Simulation summary

Cu2InAlSe3S [P1]
functional: HSE06
mass density: 4.961 g/cc
mean nearest-neighbour distance: 2.365 Å
lattice parameter along the a axis: 5.663 Å
lattice constant b: 5.657 Å
c-axis lattice parameter: 6.877 Å
average bond length from S to its 4 closest atoms: 2.356 Å

Pt8SnGe [C2/m]
functional: MACE-MPA-0 (machine-learned potential)
frequency of the lowest Γ-point optical mode (negative values denote imaginary frequencies): 49.35 cm⁻¹